DFT results

Q: What does DFT-r2SCAN give for Ga<sub>5</sub>Ge<sub>2</sub> [Cmmm]?
A: The magnetic moment is 0.00 μ_B/atom.

Task: estimate the DFT-r2SCAN result for CrH<sub>2</sub> [I4/mmm].
Answer: magnetic moment 0.00 μ_B/atom

Task: estimate the DFT-r2SCAN result for CuWSi<sub>2</sub> [P6<sub>3</sub>/mmc].
Answer: magnetic moment 0.00 μ_B/atom

Q: What does DFT-r2SCAN give for BeB2C2 [Pmc21]?
A: The magnetic moment is 0.00 μ_B/atom.

Task: estimate the r2SCAN+rVV10 result for ScB<sub>3</sub>S<sub>6</sub> [P2/m].
Answer: magnetic moment 0.00 μ_B/atom

Q: What does DFT-r2SCAN give for Co<sub>4</sub>BaN<sub>2</sub> [Immm]?
A: The magnetic moment is 0.00 μ_B/atom.

Q: What does r2SCAN+rVV10 give for alpha-KNO<sub>3</sub> [Pnma]?
A: The magnetic moment is 0.00 μ_B/atom.

Q: What does r2SCAN+rVV10 give for Co3AsP [Amm2]?
A: The magnetic moment is 0.00 μ_B/atom.

Q: What does r2SCAN+rVV10 give for Ag2BiIO6 [P-1]?
A: The magnetic moment is 0.00 μ_B/atom.

Q: What does r2SCAN+rVV10 give for InAgSe<sub>2</sub> [R-3m]?
A: The magnetic moment is 0.00 μ_B/atom.

Q: What does DFT-r2SCAN give for Rb2GeF6 [P63mc]?
A: The magnetic moment is 0.00 μ_B/atom.

Q: What does DFT-r2SCAN give for BeO [F-43m]?
A: The magnetic moment is 0.00 μ_B/atom.